First-principles data

Q: What does BEEF-vdW on rev-vdW-DF2 geometries give for an ordered monolayer of the alkene C13H26 (Ge-H* + R-CH=CH2 → Ge-CH2CH2R*, R = undecyl) on Ge(100)-(2×1), with one H on each dimer atom (3.13 molecules per nm², 1 per cell) (remark: this kind of calculation missed its lab check; such changes were mostly too negative)?
A: The work function shift relative to the uncoated surface, from the vacuum potential step in the absence of band bending is -0.61 eV.

Task: estimate the optB88-vdW on rev-vdW-DF2 geometries result for an ordered monolayer of the carboxylic acid C12H24O2 (R-COOH → RCOO* + ½ H2, R = undecyl) on bare W(110) (3.54 molecules per nm², 1 per cell) (remark: this kind of calculation missed its lab check; such changes were mostly too negative; noisy by about 0.05 eV; a carboxylate has bent over, and binds through its carbon too).
Answer: Φ_coated − Φ_uncoated -0.99 eV

Q: What does optB88-vdW on rev-vdW-DF2 geometries give for an ordered monolayer of the alkyne C8H6 (Si-H* + R-C≡CH → Si-CH=CHR*, R = phenyl) on H/Si(111) (1 ML, on-top sites) (3.91 molecules per nm², 2 per cell) (remark: this kind of calculation missed its lab check; such changes were mostly too negative)?
A: The work function shift relative to the uncoated surface, from the vacuum potential step in the absence of band bending is -0.93 eV.

Q: What does BEEF-vdW on rev-vdW-DF2 geometries give for an ordered monolayer of the phosphonic acid C18H39O3P (R-PO(OH)2 → RPO3H* + H*, R = octadecyl, H* on a surface anion) on bare wurtzite ZnO(10-10) (3.98 molecules per nm², 2 per cell) (remark: this kind of calculation missed its lab check; such changes were mostly too negative; a proton has passed between the heads, so the equation gives their average form)?
A: The work function shift relative to the uncoated surface, from the vacuum potential step in the absence of band bending is -0.19 eV.

Task: estimate the rev-vdW-DF2 result for an ordered monolayer of the carboxylic acid C12H24O2 (R-COOH → RCOO* + ½ H2, R = undecyl) on bare Cu(111) (4.55 molecules per nm², 1 per cell) (remark: this kind of calculation missed its lab check; such changes were mostly too negative).
Answer: Φ_coated − Φ_uncoated -1.07 eV

Q: What does BEEF-vdW on rev-vdW-DF2 geometries give for an ordered monolayer of the thiol C12H10S (R-SH → RS* + H*, R = biphenyl-4-yl, H* on a surface anion) on bare anatase TiO2(101) (5.17 molecules per nm², 2 per cell) (remark: this kind of calculation missed its lab check; such changes were mostly too negative)?
A: The work function shift relative to the uncoated surface, from the vacuum potential step in the absence of band bending is -1.02 eV.

Q: What does optB88-vdW on rev-vdW-DF2 geometries give for an ordered monolayer of the carboxylic acid C3H6O2 (R-COOH → RCOO* + ½ H2, R = ethyl) on bare Co(0001) surface (4.76 molecules per nm², 1 per cell) (remark: this kind of calculation missed its lab check; such changes were mostly too negative; noisy by about 0.05 eV)?
A: The Φ_coated − Φ_uncoated is -1.57 eV.

Q: What does BEEF-vdW on rev-vdW-DF2 geometries give for an ordered monolayer of the carboxylic acid C13H10O2 (R-COOH → RCOO* + H*, R = biphenyl-4-yl, H* on a surface anion) on bare monoclinic HfO2(-111) (2.29 molecules per nm², 1 per cell) (remark: this kind of calculation missed its lab check; such changes were mostly too negative)?
A: The work function shift relative to the uncoated surface, from the vacuum potential step in the absence of band bending is -1.48 eV.

Q: What does BEEF-vdW on rev-vdW-DF2 geometries give for an ordered monolayer of the thiol C12H26S (R-SH → RS* + ½ H2, R = dodecyl) on bare Ru(0001) surface (5.29 molecules per nm², 1 per cell) (remark: this kind of calculation missed its lab check; such changes were mostly too negative)?
A: The Φ_coated − Φ_uncoated is -2.26 eV.

Q: What does BEEF-vdW on rev-vdW-DF2 geometries give for an ordered monolayer of the carboxylic acid C19H38O2 (R-COOH → RCOO* + ½ H2, R = octadecyl) on bare Au(111) (3.92 molecules per nm², 2 per cell) (remark: this kind of calculation missed its lab check; such changes were mostly too negative; without the herringbone reconstruction)?
A: The Φ_coated − Φ_uncoated is -0.52 eV.

Task: estimate the rev-vdW-DF2 result for an ordered monolayer of the carboxylic acid C5H10O2 (R-COOH → RCOO* + H*, R = butyl, H* on a surface anion) on bare Cu2O(111) (4.84 molecules per nm², 3 per cell) (remark: this kind of calculation missed its lab check; such changes were mostly too negative; a non-stoichiometric surface may be more stable; not every molecule is bonded to the surface; protons moved, so the layer isn't quite the equation's product; includes a rearrangement of the surface).
Answer: work function shift relative to the uncoated surface, from the vacuum potential step in the absence of band bending -1.21 eV

Task: estimate the BEEF-vdW on rev-vdW-DF2 geometries result for an ordered monolayer of the phosphonic acid C12H11O3P (R-PO(OH)2 → RPO3H* + ½ H2, R = biphenyl-4-yl) on bare Mo(110) surface (4.09 molecules per nm², 2 per cell) (remark: this kind of calculation missed its lab check; such changes were mostly too negative).
Answer: Φ_coated − Φ_uncoated -2.28 eV

Task: estimate the optB88-vdW on rev-vdW-DF2 geometries result for an ordered monolayer of the carboxylic acid C19H38O2 (R-COOH → RCOO* + H*, R = octadecyl, H* on a surface anion) on bare monoclinic ZrO2(-111) (2.25 molecules per nm², 1 per cell) (remark: this kind of calculation missed its lab check; such changes were mostly too negative).
Answer: work function shift relative to the uncoated surface, from the vacuum potential step in the absence of band bending -1.21 eV

Q: What does rev-vdW-DF2 give for an ordered monolayer of the aminosilane C15H35NOSi (O-H* + R-SiMe2(NMe2) → O-SiMe2R* + HNMe2, R = 11-hydroxyundecyl) on silanol-terminated (101) alpha-cristobalite SiO2 with 4.9 Q³ Si-OH sites per nm² (2.45 molecules per nm², 2 per cell) (remark: this kind of calculation missed its lab check; such changes were mostly too negative)?
A: The work function shift relative to the uncoated surface, from the vacuum potential step in the absence of band bending is -0.53 eV.

Task: estimate the optB88-vdW on rev-vdW-DF2 geometries result for an ordered monolayer of the thiol C12H26S (R-SH → RS* + H*, R = dodecyl, H* on a surface anion) on bare α-Al2O3(0001) (2.56 molecules per nm², 1 per cell) (remark: this kind of calculation missed its lab check; such changes were mostly too negative).
Answer: work function shift relative to the uncoated surface, from the vacuum potential step in the absence of band bending 1.00 eV

Q: What does BEEF-vdW on rev-vdW-DF2 geometries give for an ordered monolayer of the thiol C4H10S (R-SH → RS* + ½ H2, R = butyl) on uncoated TiN(100) substrate (3.74 molecules per nm², 1 per cell) (remark: this kind of calculation missed its lab check; such changes were mostly too negative)?
A: The Φ_coated − Φ_uncoated is 0.98 eV.